compound, system, method, remark, log10 of the uptake rate on Ru(0001) over that on Si3N4 (150 °C), log10 of the uptake rate on Ru(0001) over that on Si3N4 (250 °C), log10 of the uptake rate on Ru(0001) over that on Si3N4 (350 °C)
bare Ru(0001) versus amorphous Si₃N₄ with 4.3 NH₂ and 4.3 NH per nm², "initial uptake of bis(2,4-dimethylpentadienyl)ruthenium after the inhibitor aniline (100 Pa; a full layer wherever it stays), partial pressure of the precursor: 10 Pa", transition-state theory on optB88-vdW//r2SCAN+rVV10 (no better than guessing on published processes), "r2SCAN+rVV10 missed its lab check on sticking probabilities; first steps on ideal surfaces, not a film's selectivity; one patch of a glass that a learned potential made; the slab has a lower form; this approach missed its lab check on selectivity; uptake on Ru(0001) may be too high", 5.3, 2.6, 1.2